Calculated properties

When tetragonal BaPtAl3 (I4mm) is calculated with DFT (LDA), the mean atomic volume is 21.3 A^3/atom.